Computed values

We ran r2SCAN linear response on BaCuCl4 (#36) and found that its θCW (linear response) is -183 K.

We ran r2SCAN linear response on Fe2O3 (#12) and found that its θCW (linear response) is -1378 K, its mean-field Curie temperature from linear-response theory is 1307 K and its spin stiffness D from linear-response theory is 960 meV Å². When Fe2O3 (α, R-3c) is measured, the Curie-Weiss temperature is -2940 K (from susceptibility well above the Néel temperature).